Calculated properties

Task: estimate the r2SCAN result for K₂CoF₂Br₂ in No. 12 (-1% biaxial strain in the (001) plane).
Answer: maximum local spin moment 2.554 μ_B

Task: estimate the B3PW91 result for MgGeP2O8 in C2/m (+1% uniaxial strain along [001]).
Answer: calculated band gap Eg 5.76 eV

Q: What does r2SCAN give for Ti₂V₃Fe in No. 166?
A: The N(E) within ~0.4 eV of EF is 1.009 states/eV per atom.

Task: estimate the PBEsol result for InGa₃AlP₅ in No. 44.
Answer: bulk modulus K 81 GPa

Q: What does WC give for RuPdNi₂ in No. 123 (on the lattice of MnPdNi2)?
A: The calculated band gap Eg is 0.00 eV.

Task: estimate the PBEsol result for Pb₃S₂BrCl in No. 8.
Answer: isotropic aggregate VP 2.177 km s⁻¹, polycrystalline shear wave velocity 1.112 km s⁻¹ and Debye temperature from elastic constants 117.5 K

Task: estimate the r2SCAN result for PbHg₃TeSe₃ in No. 8 (remark: doubtful: two programs disagree under PBEsol).
Answer: average electron effective mass 0.30 m_e

Task: estimate the r2SCAN result for NbVB4 in Pmma (2 + 2 superlattice).
Answer: density 6.048 g/cc, average nearest-neighbor distance ⟨dNN⟩ 1.936 angstrom, length of lattice vector a 5.284 angstrom, unit-cell edge length b 3.189 angstrom, length of lattice vector c 6.096 angstrom and average distance from Nb to its 12 nearest neighbors 2.391 angstrom

Task: estimate the PBEsol result for PdCuIn2 in P4/mmm.
Answer: lowest ω_opt(Γ) (< 0 if imaginary) 93.82 1/cm

Task: estimate the PBEsol result for Sc₂GaN₃ in No. 10.
Answer: volume per atom 10.7 Å^3/atom

Q: What does r2SCAN give for Pb₂Sn₂Te₂SSe in No. 8?
A: The ΔEf is -0.44 eV per atom.

Task: estimate the HSE12 result for Co₂Si₂Ge in No. 164.
Answer: lowest ω_opt(Γ) (< 0 if imaginary) 158.3 1/cm